Cs3PS3 (space group #160) (+0.75% strain applied along the [1-100] axis) was studied in BLYP (remark: doubtful: it relaxed to a cell whose proportions differ from the given one's by over 8%), where its calculated smallest direct gap equals 2.578 eV.
Ga5N2As3 (space group #160) was studied in r²SCAN, where its average volume per atom equals 18.0 Å³/atom.
Ti3In (space group #221) was studied in r2SCAN+rVV10, where its DOS near E_F (about ±0.2 eV) equals 1.013 states/eV per atom.
Y6Al2O (space group #225) was studied in r²SCAN, where its polycrystalline shear modulus in the Voigt-Reuss-Hill approximation equals 39.84 GPa, its isotropic Young's modulus in the Voigt–Reuss–Hill (VRH) scheme equals 99.42 GPa, its C11 equals 107.5 GPa, its C12 equals 44.82 GPa, its C44 equals 46.79 GPa and its ν (Hill average) equals 0.248.
Within r2SCAN+D3(BJ), Hf2TaSe3Te3 (space group #156) is found to have a DOS near E_F (about ±0.2 eV) of 0.392 states/eV per atom.
Within Stillinger-Weber (force field), Cd2HgS2Te (space group #156) is found to have an average volume per atom of 27.6 Å³/atom.
Within PET-OMAD-S (machine-learned potential), TiNbAu (space group #164) is found to have an average volume per atom of 16.5 Å³/atom.
Within MACE-MPA-0 (machine-learned potential), CaB2SnO6 (space group R-3c) is found to have a formation energy of -2.57 eV atom⁻¹.